{"compound": "InB₂P₂As", "space_group": "I-4m2, No. 119", "method": "PET-OMat-S (machine-learned potential)", "energy of formation [eV per atom]": 0.0}
{"compound": "lithium orthotitanate", "space_group": "Cmcm, No. 63", "system": "+2.25% shear, axes [001] and [010]", "method": "HSE06", "computed smallest direct gap [eV]": 6.515}
{"compound": "PTaO4", "space_group": "Cmcm", "system": "on the lattice of PVO4", "method": "SevenNet-0 (machine-learned potential)", "remark": "without LO-TO splitting", "top optical phonon [cm⁻¹]": 1032}
{"compound": "indium vanadate", "space_group": "Cmmm, No. 65", "method": "r²SCAN", "remark": "doubtful: it includes the strain energy of another functional's geometry", "energy of formation [eV per atom]": -2.1}
{"compound": "ordered Sc₀.₄In₀.₄Ga₀.₂N", "space_group": "Imm2, No. 44", "method": "PBE", "computed smallest direct gap [eV]": 1.196}
{"compound": "L12 Ni₃Pt", "space_group": "Pm-3m, No. 221", "method": "PET-OMat-S (machine-learned potential)", "lowest optical phonon at the zone centre (negative if imaginary) [cm⁻¹]": 152.8}
{"compound": "AuCu₅Sn₆", "space_group": "C2/m, No. 12", "system": "+1.5% uniaxial deformation along [100]", "method": "TPSS", "computed band gap [eV]": 0.0}
{"compound": "Mo₃Ru₃P₂", "space_group": "Pm, No. 6", "system": "under an applied pressure of 2 GPa", "method": "PBEsol", "volume [Å³ per atom]": 14}